{"formula": "non-crystalline HfO2 on top of a single WS2 monolayer", "case": "O atom (bonded to 3 Hf at 2.02 to 2.13 Å; 1.8 Å from the defect's centre; 3.3 Å into the amorphous HfO2 from the interface) at an O vacancy (charge +2; 4.2 Å into the amorphous HfO2 from the interface) in a stack", "xc": "r²SCAN ΔSCF on HSE06+D3(BJ) geometries", "remark": "atoms' shifts narrowly missed their lab check; one small model of the interface", "defect-induced shift in the O 1s binding energy of the same atom [eV]": 1.11}
{"formula": "bare Cu(100) slab", "case": "O atom (bonded to C, and to Cu of the surface; accepting an H bond from O) of intact adsorbed hexafluoroacetylacetone (enol), coverage = 0.99/nm2", "xc": "RPBE ΔSCF on r²SCAN+rVV10 geometries", "remark": "not checked against measurements", "core-level O 1s binding-energy shift (relative to O bonded to C in gaseous Hhfac, after adding the adsorbate-free surface's work function) [eV]": -3.62}
{"formula": "InGaZnO4 quenched into the amorphous state at 3 K ps⁻¹", "case": "O atom (neighbours Ga at 1.83 Å (which has 4 O), Zn at 1.97 Å (5 O), In at 2.15 Å (5 O)), non-defective cell, melt-quench realization 6", "xc": "HSE06 ΔSCF on r²SCAN geometries", "remark": "not checked against measurements; a learned potential made the glass", "O 1s XPS binding energy shift vs. the mean over O atoms in the defect-free film [eV]": -0.25}
{"formula": "amorphous InGaZnO_x (In/Ga/Zn molar ratio 1/2/1)", "case": "O atom (neighbours Ga at 1.88 Å (which has 3 O), Zn at 1.89 Å (4 O), In at 2.12 Å (5 O); 3.48 Å from the defect) at an O vacancy holding one H (charge -1; as H on metal; the missing O was bonded to 1 In and 2 Ga; nearest metals Ga at 1.7 Å, Ga at 2.1 Å, Ga at 2.5 Å, In at 3.2 Å and In at 3.4 Å)", "xc": "LAK ΔSCF on r²SCAN geometries", "remark": "not checked against measurements; a learned potential made the glass; metals trap two of the electrons, and in HSE06 such forms are almost never as stable as charge +1; includes a lasting rearrangement of the glass; without the cell's charged background, about 0.2 eV higher per unit of positive charge", "O 1s XPS binding energy shift vs. the mean over O atoms in the defect-free film [eV]": -0.96}
{"formula": "monoclinic HfO2", "sg": "P21/c", "case": "Y on Hf's site next to interstitial Cu, charge 0, atom: O with 1 Cu at 1.96 Å, 2 Hf at 2.11 to 2.12 Å and 1 Y at 2.32 Å, 2.0 Å from the defect", "xc": "r²SCAN ΔSCF", "remark": "such values missed their lab check", "ΔEB(O 1s) relative to the same site in the perfect lattice [eV]": 0.12, "O 1s core-level binding energy shift relative to the average over O sites in the perfect crystal [eV]": -0.12, "O 1s initial-state CLS vs. the equivalent site in defect-free bulk [eV]": 0.30, "screening contribution to the O 1s binding-energy shift with respect to the corresponding site in the pristine crystal [eV]": -0.18}
{"formula": "amorphous InGaZnO_x (In/Ga/Zn molar ratio 1/1/4)", "case": "O atom (of a hydroxyl; neighbours Zn at 2.03 Å (which has 5 O), Zn at 2.06 Å (4 O), In at 2.33 Å (6 O); H at 0.997 Å; 1.0 Å from the defect) at interstitial H (charge +1; as a hydroxyl; nearest metals Zn at 2.4 Å, In at 2.5 Å, Zn at 2.5 Å, In at 2.6 Å and Zn at 2.7 Å)", "xc": "LAK ΔSCF on r²SCAN geometries", "remark": "a learned potential made the glass; includes a lasting rearrangement of the glass; without the cell's charged background, about 0.2 eV higher per unit of positive charge", "O 1s XPS binding energy shift vs. the mean over O atoms in the defect-free film [eV]": 0.75}
{"formula": "amorphous InGaZnO_x (In/Ga/Zn molar ratio 5/1/3)", "case": "O atom (of those within 4 Å) whose 1s level changes most at interstitial H (charge -1)", "xc": "HSE06 ΔSCF on r²SCAN geometries", "remark": "not checked against measurements; a learned potential made the glass; without the cell's charged background, about 0.2 eV higher per unit of positive charge; some sites include a lasting rearrangement of the glass; most sites probably have a lower form", "site-averaged O 1s CLS in 1 In + 1 Ga + 2 Zn coordination (3 sites, site BE minus mean O BE in the defect-free film) [eV]": -0.01}
{"formula": "a-HfO2/a-SiO2 stack", "case": "O atom (bonded to 3 Hf at 2.05 to 2.37 Å; 5.3 Å from the defect's centre; 2.5 Å into the amorphous HfO2 from the interface) at interstitial H (charge -1; 1.8 Å into the amorphous SiO2 from the interface) in a stack", "xc": "HSE06 ΔSCF", "remark": "atoms' shifts narrowly missed their lab check; one small model of the interface", "O 1s core-level shift with respect to the mean binding energy in the interior of a-HfO2 without the defect [eV]": -0.03}
{"formula": "SiO2-on-silicon system with (110) substrate orientation", "case": "added O atom (bonded to 2 Si at 1.61 to 1.62 Å with an angle of 162°; 2.0 Å into the Si from the interface) at interstitial O (charge 0; 2.0 Å into the Si from the interface) in a stack", "xc": "PBEsol ΔSCF on HSE06 geometries", "remark": "atoms' shifts narrowly missed their lab check; one small model of the interface; includes this model's interface dipole", "O 1s core-level shift with respect to the mean binding energy in the interior of a-SiO2 without the defect [eV]": -1.34, "initial-state contribution to the O 1s core-level shift relative to the mean line position inside defect-free amorphous SiO2 [eV]": 0.01, "final-state contribution to the O 1s core-level shift relative to the mean line inside defect-free amorphous SiO2 [eV]": -1.35}
{"formula": "amorphous In-Zn oxide (In:Zn = 5:1)", "case": "O atom (neighbours Zn at 1.98 Å (which has 5 O), Zn at 2.02 Å (4 O), In at 2.11 Å (6 O), In at 2.40 Å (6 O)), defect-free, quenched sample 7", "xc": "LAK ΔSCF on r²SCAN geometries", "remark": "not checked against measurements; a learned potential made the glass", "O 1s XPS binding energy shift vs. the mean over O atoms in the defect-free film [eV]": -0.17}
{"formula": "a-Ga-Zn-O (cation ratio Ga:Zn = 1:1)", "case": "O atom (neighbours Ga at 1.91 Å (which has 4 O), Zn at 2.01 Å (5 O), Zn at 2.03 Å (4 O), Zn at 2.09 Å (4 O); 3.14 Å from the defect) at an O vacancy holding two H (charge 0; as two H on metals; the missing O was bonded to 2 Ga and 1 Zn; nearest metals Ga at 1.7 Å, Ga at 2.9 Å, Ga at 3.1 Å, Zn at 3.6 Å and Ga at 3.7 Å)", "xc": "LAK ΔSCF on r²SCAN geometries", "remark": "not checked against measurements; a learned potential made the glass; includes a lasting rearrangement of the glass", "O 1s XPS binding energy shift vs. the mean over O atoms in the defect-free film [eV]": 0.54}
{"formula": "orthorhombic Hf0.5Zr0.5O2 film between (001)-oriented tungsten electrodes, with 6.0 extra oxygen atoms per square nanometer", "case": "O atom (bonded to 1 W at 2.03 Å and 2 Zr at 2.12 to 2.15 Å; 3.1 Å from the defect's centre; 2.2 Å into the orthorhombic Hf0.5Zr0.5O2 from the electrode's outer plane that the polarization points towards) at N on O's site (in the electrode's outer plane that the polarization points towards) in a stack", "xc": "LAK ΔSCF on r²SCAN geometries", "remark": "atoms' shifts narrowly missed their lab check; one small model of the interface; the stack has a lower, rebuilt form; includes a wider rearrangement of the stack; atoms move off their sites; the shift's zero is unsure by a few tenths of an eV", "O 1s core-level binding-energy shift relative to the mean line 3 to 5.5 Å from the metal in the defect-free orthorhombic Hf0.5Zr0.5O2 [eV]": -0.05}
{"formula": "amorphous InGaZnO_x (In/Ga/Zn molar ratio 3/2/1)", "case": "O atom (neighbours Ga at 1.83 Å (which has 4 O), Zn at 2.07 Å (5 O), In at 2.20 Å (6 O), Ga at 2.32 Å (5 O); 2.97 Å from the defect) at interstitial H (charge -1; as H on metal; nearest metals Ga at 1.6 Å, Ga at 2.9 Å, In at 3.0 Å, Zn at 3.5 Å and Ga at 3.5 Å)", "xc": "LAK ΔSCF on r²SCAN geometries", "remark": "not checked against measurements; a learned potential made the glass; usually not the lowest form at this charge; without the cell's charged background, about 0.2 eV higher per unit of positive charge", "O 1s XPS binding energy shift vs. the mean over O atoms in the defect-free film [eV]": -0.17}
{"formula": "Al2O3-on-germanium system with (001) substrate orientation", "case": "O atom (bonded to 1 Al at 1.86 Å and 2 Ge at 1.91 to 1.93 Å; 4.2 Å from the defect's centre; 0.6 Å into the amorphous Al2O3 from the interface) at a Ge dangling bond (backed by three Ge) with N in place of the Ge (charge -2; 1.2 Å into the Ge from the interface) in a stack", "xc": "HSE06 ΔSCF", "remark": "atoms' shifts narrowly missed their lab check; one small model of the interface", "O 1s core-level shift with respect to the mean binding energy in the interior of a-Al2O3 without the defect [eV]": 0.19}
{"formula": "a-In-Ga-O (cation ratio In:Ga = 1:2)", "case": "O atom (neighbours Ga at 1.88 Å (which has 4 O), Ga at 1.94 Å (4 O), In at 2.23 Å (6 O), In at 2.31 Å (6 O)), non-defective cell, melt-quench realization 3", "xc": "r²SCAN ΔSCF", "remark": "not checked against measurements; a learned potential made the glass", "O 1s XPS binding energy shift vs. the mean over O atoms in the defect-free film [eV]": 0.72}
{"formula": "a-SiO2 terminated by OSi(CH3)3 (2.1 nm⁻²) and OH (2.1 nm⁻²)", "case": "O atom (in C5H8O2; bonded to C, and to Si of the surface; accepting an H bond from O) of reacted acetylacetone (enol) (turned into C6H11O2 (with CH3 from the slab, on Si)), coverage = 0.69/nm2", "xc": "r²SCAN ΔSCF on r²SCAN+rVV10 geometries", "remark": "not checked against measurements; one small patch, and a learned potential made the glass; the surface is metastable, as it has a lower form; other products may be lower", "O 1s core-electron binding energy (CEBE) shift referenced to O attached to C in an isolated Hacac molecule [eV]": -0.59, "initial-state part of the O 1s shift (relative to O bonded to C in gaseous Hacac) [eV]": 0.10, "screening contribution to the O 1s CLS vs. O bonded to C in gas-phase acacH [eV]": -0.69}